According to r2SCAN, for the best-conducting or the mean polarisation, Cu8Li15Si6 (No. 147) (wavelength: 633, thickness: 10) (remark: above a zero of ε1 at 2.75 eV that is too damped to count) has an energy of the lowest plasmon for the best-conducting or the mean polarisation of 13.95 eV.
According to r2SCAN+rVV10, In4PtW (No. 22) has a volume of 19.2 Å³/atom.